First-principles data

1. vacuum-separated ZrO2 (111) slab containing 5 cation planes and constructed from the nonpolar orthorhombic structure (space group Pbcn), indexed on a 5.0 × 5.6 × 5.2 Å cell, with 2 × (O replaced by 2 F) on each face per 48 Å² cell: one-shot HSE06 on r2SCAN+rVV10 orbitals and geometries (remark: not checked against measurements; the Pbcn crystal isn't quite a minimum; the bare film is only metastable) surface reaction energy for HF on the bare film, per O swapped for 2 F with H2O eliminated (negative if downhill) -2.314 eV, IE shift vs. bare film (from bulk E_v, avg. of both faces) 1.45 eV